First-principles data

Compound, Symmetry, Case, Theory, Remark, Result
Si(001)-2×1 with adsorbed H on all spectator sites, -, "band of the bend of SiH bonded to Cl and two Si (mixed with the wag of SiH2 bonded to two Si; the lower in wavenumber of 2 such; one mode per cell) at the reacting site before the step Cl* + H* → HCl(g) (with one atom from each of two neighbouring top atoms that aren't dimerised (SiH-Cl and SiH-H); each site atom also has an outer H), 2.4 nm² cell", r²SCAN+rVV10, "not checked against measurements; this method's intensities are noisy on Si and Ge, and weak ones by twofold or more", IIR per cell (E ⊥ surface) 0.0 km/mol
YMo6Se8, R-3, r2SCAN structure, r²SCAN, -, "ρλ along the a axis at constant λ 111 ×10⁻¹⁶ Ω m²; ρ₀λ product along c (constant mean free path approximation) 25.4 ×10⁻¹⁶ Ω m²; ρλ (constant λ, from direction-averaged σ) 52.3 ×10⁻¹⁶ Ω m²"
gas-phase reaction Al(N(CH3)2)F2 → AlHF2 + CH3NCH2, -, -, CCSD(T)//PBE0-D3(BJ), the same calculation in ωB97M-V missed its lab check on main-group barriers; the saddle lies below the separated products, "activation enthalpy ΔH‡ at 298 K, one step 166.6 kJ/mol"
bare (111) slab of bixbyite-phase In2O3, -, "surface O atom (bonded to In, and to Mo of the adsorbate; 1.1 Å above the adsorbate-free surface's top heavy atom) beside the adsorbed product of the step MoO2Cl2 → MoO2Cl* + Cl*, coverage 0.56 per nm²", HSE06 ΔSCF on r²SCAN+rVV10 geometries, "its lab check passed, but had no case like this; the product may have lower forms", BE(O 1s) relative to E_vac of the surface prior to adsorption (single-line experimental calibration) 536.53 eV; ΔBE(O 1s) vs. the substrate peak 1.63 eV
reaction cyclo[CH2CH2CHCHCH]* → CpH* + H* on Si-terminated C54-TiSi2(111), -, -, optB88-vdW//rev-vdW-DF2, the same calculation in rev-vdW-DF2 missed its lab check, reaction barrier measured from the adsorbed reactant 0.77 eV
a-SiO2 (4.1 OH/nm²), -, "Cl atom (bonded to Ta; Cl-Ta 2.33 Å; one of 4 alike) of intact adsorbed TaCl5, coverage 0.69 per nm²", PBEsol ΔSCF on r²SCAN+rVV10 geometries, "not checked against measurements; one small patch, and a learned potential made the glass; the surface is metastable, as it has a lower form", Cl 2p3/2 XPS chemical shift with respect to the Cl atom of gas-phase TaCl5 that is bound to Ta and lies 2.27 Å from its non-hydrogen neighbour -1.73 eV
"Ir(111), with a quarter layer of O in fcc hollows (2×2)", -, "N atom (bonded to 2 C and Hf, and to Ir of the surface; one of 2 alike) of intact adsorbed Hf(NMe2)4, coverage 0.98 per nm²", RPBE ΔSCF on r²SCAN+rVV10 geometries, not checked against measurements, work-function-corrected N 1s BE shift (adsorbate-free surface Φ added) relative to N bonded to 2 C and Hf in gas-phase TDMAHf 0.44 eV
gaseous ScH, -, name: scandium monohydride, ωB97M-V//ωB97X-D3(BJ), not checked against measurements, anion vertical electron detachment energy (VEDE) 0.82 eV
amorphous In-Ga-Zn oxide (In:Ga:Zn = 5:1:6), -, "In atom (bonded to 5 O; 3.98 Å from the defect) (the lower in coupling of 2 such) at an O vacancy holding two H (charge 0; as two H on metals; the missing O was bonded to 3 In; nearest metals In at 2.0 Å, In at 2.4 Å, In at 2.5 Å, In at 2.6 Å and In at 3.1 Å)", r²SCAN, "such values missed their lab check, which had only other elements; a learned potential made the glass; includes a lasting rearrangement of the glass", ¹¹⁵In quadrupole coupling C_Q (eQV_zz/h) -172 MHz; electric-field-gradient (EFG) asymmetry η 0.44
P21/c ZrO2 with 6.25% of the cations replaced by Ce, -, "clamped to the polar phase's (111) plane at +1% biaxial strain, in its own lowest orientation, one quasi-random Zr30Ce2O64 cell", r²SCAN+rVV10, -, mean BEC of Ce 5.65 e; mean BEC of Zr 5.35 e; mean BEC of O -2.68 e
amorphous InGaZnO_x (In/Ga/Zn molar ratio 1/2/1), -, "In atom (with a share of the trapped electrons; neighbours O at 2.16, 2.16 and 2.17 Å; nearest metal Ga at 2.75 Å; 1.55 Å from the defect) at an O vacancy (charge 0; the missing O was bonded to 1 In and 2 Ga; nearest metals In at 1.6 Å, Ga at 1.7 Å, Ga at 2.1 Å, Ga at 3.5 Å and Ga at 3.7 Å)", r²SCAN, a learned potential made the glass, ns(defect) − ns(no defect) within the same atom's sphere 0.19
an isolated pair of neutral Li and K atoms, -, "lowest electronic state found, relative to the separate atoms", scalar-relativistic ωB97M-V, not checked against measurements, pair interaction energy at an interatomic distance of 0.25 Å 952.5 eV; pair interaction energy at an interatomic distance of 0.3 Å 656.5 eV; pair interaction energy at an interatomic distance of 0.35 Å 463.4 eV; pair interaction energy at an interatomic distance of 0.4 Å 334.6 eV; pair interaction energy at an interatomic distance of 0.45 Å 247.7 eV; pair interaction energy at an interatomic distance of 0.5 Å 188.1 eV
*ScI3 → *ScI2 + *I on the Al/Sc-terminated Al3Sc(111) facet, -, -, rev-vdW-DF2, this method missed its lab check, reaction barrier measured from the adsorbed reactant 0.69 eV; transition-state energy relative to the gas-phase reactant -2.90 eV
the gas-phase dissociative electron attachment e⁻ + Hf(NMe2)3(OEt) → Hf(NMe2)3 + OEt⁻, -, -, r²SCAN-D4//ωB97X-D3(BJ), not checked against measurements, thermochemical threshold Eth(0 K) 3.53 eV
Si(001) surface with a 2×1 surface unit cell and Cl termination, -, "reaction SiH4(g) + Cl* → SiH3* + HCl(g) (exchange with a surface group; the two bonds swap partners) at a surface Ge atom next to Ge, 2.36 nm² cell", HSE06-D3(BJ)//r²SCAN+rVV10, not checked against measurements; includes a rearrangement after desorption; other bonds change too, ΔE_des of the gaseous product -0.12 eV
the gas-phase dissociation ScHCl2⁺ (rearranged) → ScCl2⁺ + H, -, -, ωB97M-V//ωB97X-D3(BJ), not checked against measurements, dissociation energy D_0 1.02 eV